Task: estimate the HSE06-D3(BJ)//r²SCAN+rVV10 result for the reaction OH* + BuNH2 → C4H10N* + H2O (BuNH2 = butylamine) on methylated a-SiO$_{2}$ representing SiOCH, with surface densities of 2.8 nm⁻² for Si-CH$_{3}$ and 1.4 nm⁻² for OH (surface cell area 1.45 nm²) (remark: r2SCAN+rVV10 missed its lab check on barriers; one patch of a glass that a learned potential made; the slab may have a lower form).
Answer: transition-state energy relative to the adsorbed state 1.61 eV and energy of the transition state with respect to the separated reactants 0.49 eV

Task: estimate the LAK on r²SCAN geometries result for an O atom (neighbours Zn at 1.93 Å (which has 4 O), Zn at 1.96 Å (4 O), In at 2.05 Å (4 O); 3.01 Å from the defect) with the most spin in its sphere at an O vacancy (charge +1; the missing O was bonded to 1 In and 2 Zn; nearest metals Zn at 1.9 Å, Zn at 1.9 Å, In at 2.1 Å, Zn at 3.3 Å and Zn at 3.4 Å) in non-crystalline In-Zn oxide of metal composition In:Zn = 1:2 (remark: not checked against measurements; a learned potential made the glass; this form is never the stable one in HSE06).
Answer: ¹⁷O Fermi contact term -55.0 MHz, principal ¹⁷O hyperfine coupling constant of smallest magnitude -40.7 MHz, ¹⁷O hyperfine principal value (intermediate in magnitude) -41.2 MHz and largest-magnitude ¹⁷O A-tensor principal component -83.0 MHz

Q: What does rev-vdW-DF2 give for the reaction MoHCp2* → MoCp2* + H* on Mo/Si-terminated tetragonal MoSi2(110)?
A: The Mo-H bond length in the transition state (breaking bond) is 2.95 Å, the ν$_{imag}$ of the transition state (magnitude, slab frozen) is 186 cm-1, the q$_{ads}$(TS), net Bader charge is -0.48 e and the zero-point vibrational energy correction to the forward reaction barrier is -0.07 eV.

Task: estimate the PBEsol on r²SCAN geometries result for Co at an interstitial site in tetragonal Ta$_{4}$N$_{5}$ (I4/m, no. 87) (remark: not checked against measurements).
Answer: Co defect formation energy (reference: elemental bulk Co) 2.13 eV

Task: estimate the r²SCAN+rVV10 result for the reaction Ga* + WCl6(g) → [1 W in Ga's place, with 3 Cl adsorbed]* + GaCl3(g) at a top Ga atom (originally bonded to 3 O) on adsorbate-free β-Ga$_{2}$O$_{3}$(010) (1.37 nm² supercell) (remark: not checked against measurements; the surface is metastable, as it has a lower form).
Answer: energy change of the conversion reaction -6.11 eV

Task: estimate the r²SCAN-D4//ωB97X-D3(BJ) result for the gas-phase dissociative electron attachment e⁻ + Ni(dmamp) → Ni + dmamp⁻ (dmamp: 1-dimethylamino-2-methyl-2-propoxo) (remark: not checked against measurements; the double hybrid and the other functionals disagree; an electronic state is unsure).
Answer: thermodynamic energy threshold E$_{thr}$ at 0 K 1.85 eV

Q: What does r²SCAN with semicore states give for a Zn atom (bonded to 3 O at 1.88 to 1.93 Å) in amorphous In-Ga-Zn oxide (In:Ga:Zn = 5:1:6) (defect-free, quenched sample 1) (remark: such values missed their lab check; a learned potential made the glass)?
A: The zinc-67 quadrupolar coupling C_Q is 53.4 MHz.

Q: What does r²SCAN+rVV10//rev-vdW-DF2 give for Si$_{2}$H$_{6}$* dissociation into SiH$_{3}$SiH$_{2}$* + H* on the Ir(111) surface at an acac coverage of 3.1 nm⁻² (1.61 nm² cell, acac: acetylacetonate) (remark: not checked against measurements; it may split as it lands; the layer rearranges into a lower form than its reference; the layer rearranges into a higher form than its reference, and a lower one may exist; the layer has a lower arrangement that the search missed; the search may have missed a lower arrangement of the layer)?
A: The ΔE$_{rxn}$ (species adsorbed separately) is -1.92 eV.

Q: What does r²SCAN ΔSCF on HSE06 geometries give for a Si atom (bonded to 4 O at 1.59 to 1.61 Å; 6.1 Å into the amorphous SiO2 from the interface) in a stack of SiO2 on Si0.75Ge0.25(001) strained to Si (remark: atoms' shifts narrowly missed their lab check; one small model of the interface; the alloy is an ordered stand-in; the frozen core made Si's shifts 12% too large in test molecules; includes this model's interface dipole)?
A: The Si 2p XPS peak shift toward higher binding energy from the average position inside the Si$_{0.75}$Ge$_{0.25}$ is 4.17 eV.

Q: What does r²SCAN + Landauer transport give for boron incorporated interstitially at the boundary between (011) twins in the C54 phase of TiSi$_{2}$ (coverage of 3.53 solute atoms per nm², with c the longest axis and a the shortest) (remark: this method missed its lab check on pure metals' clean boundaries; may not be converged)?
A: The solute contribution to the specific grain boundary resistance is 1.12 fΩ m², the area-normalized resistance is 1.94 fΩ m², the R̄ is 54.3 % and the area-normalised Landauer conductance, G/A is 0.2793 ×10¹⁵ S/m².

Q: What does ωB97X-D3(BJ) give for gaseous IrH(CH2CHCH2)(NH2)(CO)3?
A: The permanent electric dipole moment (μ) is 1.80 D.

Q: What does r²SCAN give for a Zn atom (bonded to 3 O and 1 H; to 4 O without the defect; 1.68 Å from the defect) at an O vacancy holding one H (charge -1; as H on metal; the missing O was bonded to 4 Zn; nearest metals Zn at 1.3 Å, Zn at 1.7 Å, Zn at 1.7 Å, Zn at 2.8 Å and In at 3.3 Å) in non-crystalline In-Zn oxide of metal composition In:Zn = 1:3 (remark: such values missed their lab check; a learned potential made the glass; it may ionize in a larger cell; metals trap two of the electrons, and in HSE06 such forms are almost never as stable as charge +1; includes a lasting rearrangement of the glass)?
A: The zinc-67 quadrupolar coupling C_Q is 10.1 MHz and the electric field gradient asymmetry parameter is 0.41.

Task: estimate the r²SCAN+rVV10 result for CH2F2 adsorbed on Si0.5Ge0.5(100)-(2×1), with one H on each dimer atom (coverage 0.82 per nm², intact) (remark: not checked against measurements; one random arrangement of the alloy).
Answer: adsorption energy E$_{ads}$ (negative = exothermic) -0.22 eV

Q: What does HSE06-D3(BJ)//r²SCAN+rVV10 give for the reaction SiMe3(NMe2) → SiC5H15N(H)* (in which the surface's O-H bond parts, with what it took from the surface in brackets; SiMe3(NMe2) = (dimethylamino)trimethylsilane) on amorphous TiO$_{2}$ film surface with an areal OH density of 4.1/nm² (surface cell area 1.46 nm²) (remark: not checked against measurements; one patch of a glass that a learned potential made)?
A: The energy change of reaction from isolated reactants to adsorbed products is -1.77 eV.

Q: What does r²SCAN on HSE06 geometries give for Al on N's site in wurtzite AlN (P63mc) (charge 0, spin 1, about C3v symmetry, nucleus: Al with 3 N at 1.90 Å and 1 Al at 2.29 Å, 2.29 Å from the atom with the most spin) (remark: the isotropic part lacks core polarization)?
A: The isotropic hyperfine parameter a for ²⁷Al is -19.6 MHz and the axial part b of the aluminum-27 hyperfine interaction (A∥ = A$_{iso}$ + 2b) is -1.14 MHz.

Q: What does r²SCAN+rVV10 give for 6.25 cat.% Ge-doped tetragonal Hf$_{0.5}$Zr$_{0.5}$O$_{2}$ (P42/nmc) with 1.56% uncompensated O vacancies per O site (fully relaxed Hf$_{15}$Zr$_{15}$Ge$_{2}$O$_{63}$ supercell, one special quasi-random structure) (remark: the tetragonal cell is distorted, and is tetragonal only on average)?
A: The ⟨Z*⟩ of Ge is 3.40 e, the ⟨Z*⟩ of Hf is 5.29 e, the ⟨Z*⟩ of Zr is 5.37 e and the ⟨Z*⟩ of O is -2.65 e.

Task: estimate the rev-vdW-DF2 result for solid Ga(py)I3 (P$\bar{1}$ molecular crystal with 2 formula units in the primitive unit cell) (remark: this method missed its lab check on differences between like compounds; melting and decomposition are ignored; this method overstates metal-organics' vapor pressures, on average over tenfold; a very soft mode may overstate the entropy and pressure; this functional's sublimation energies depend on the pseudopotentials).
Answer: decadic logarithm of the saturation pressure p$_{sat}$ in Pa at 25 °C -4.5, decadic logarithm of the saturation pressure p$_{sat}$ in Pa at 125 °C 0.6, decadic logarithm of the saturation pressure p$_{sat}$ in Pa at 175 °C 2.3, decadic logarithm of the saturation pressure p$_{sat}$ in Pa at 225 °C 3.6 and sublimation temperature at 1 Torr vapor pressure 444 K

Task: estimate the rev-vdW-DF2 result for the reaction CH3CHCHC* → CH3CCHC* + H* on Ni/Si-terminated NiSi(111) (remark: this method missed its lab check).
Answer: E$_{a}$ from the adsorbed reactant 0.80 eV

Q: What does RPBE//rev-vdW-DF2 give for the reaction Ti(CH3CH(CH3)O)3(NH)* → Ti(CH3CH(CH3)O)2(NH)* + CH3CH(CH3)O* on N/Ti-terminated TiN(100) (remark: this method puts whole depositions too far uphill)?
A: The ΔE$_{rxn}$ (species adsorbed separately) is 0.25 eV.

Q: What does transition-state theory on ωB97M-V//r²SCAN+rVV10 give for the reaction O-H* + Ge2H6 → O-GeH2(GeH3)* + H2 on amorphous Si2N2O with 1.7 NH2, 3.4 OH and 3.4 NH per nm² (1.18 nm² cell, gas at 10 Pa) (remark: r2SCAN+rVV10 missed its lab check on sticking probabilities; its edge-sharing tetrahedra may be unusually reactive; one patch of a glass that a learned potential made; the slab has a lower form; with estimated vibrations)?
A: The log10 of the net rate per site in s⁻¹ at 150 °C, ignoring competing reactions is -17.1, the log10 of the net rate per site in s⁻¹ at 250 °C, ignoring competing reactions is -13.9, the log10 of the net rate per site in s⁻¹ at 350 °C, ignoring competing reactions is -11.8 and the log10 of the net rate per site in s⁻¹ at 450 °C, ignoring competing reactions is -10.2.

Task: estimate the HSE result for Cu-site Sb in cubic Cu$_{2}$O (Pn$\bar{3}$m, no. 224) (each chemical potential set to the energy per atom of the pure element) (remark: not checked against measurements).
Answer: defect formation energy at mid-gap 1.74 eV, thermodynamically stable charge state at E$_{F}$ = E$_{VBM}$ + E$_{g}$/2 0.00 e, formation energy at the VBM for charge state +2 1.05 eV, formation energy at the VBM for charge state +1 1.12 eV, formation energy at the VBM for charge state 0 1.74 eV and formation energy at the VBM for charge state -1 3.49 eV

Task: estimate the r²SCAN on r²SCAN+rVV10 geometries result for the reaction B-O + H2O → B-OH + H-O of one molecule with one B-O bond in Si$_{30}$B$_{8}$O$_{72}$ model of borosilicate glass with four B for every 15 Si (for one 1.36 Å B–O bond chosen for a low-energy transition state, attacked B bonded to 3 O, leaving O bonded to 1 B and 1 Si with a bond angle of 141°) (remark: the same calculation in r2SCAN+rVV10 missed its lab check on reaction energies; the glass is a bond-switching model).
Answer: net reaction energy E$_{rxn}$ (reference: molecule in vacuum and empty glass matrix, negative values favorable) -0.40 eV

Task: estimate the r²SCAN result for an O atom (bonded to 1 In and 2 Ga; 3.78 Å from the defect) at interstitial H (charge +1; as a hydroxyl; nearest metals Ga at 2.4 Å, In at 2.6 Å, Ga at 2.9 Å, In at 3.0 Å and In at 3.2 Å) in non-crystalline In-Ga oxide of metal composition In:Ga = 1:1 (remark: such values missed their lab check; a learned potential made the glass).
Answer: NQCC C_Q for ¹⁷O 5.16 MHz and electric field gradient asymmetry parameter 0.33

Q: What does CCSD(T)//ωB97X-D3(BJ) give for the gas-phase dissociative ionization e⁻ + ZrFCl3 → ZrFCl2⁺ + Cl + 2 e⁻ (remark: not checked against measurements)?
A: The thermodynamic energy threshold E$_{thr}$ at 0 K is 12.87 eV.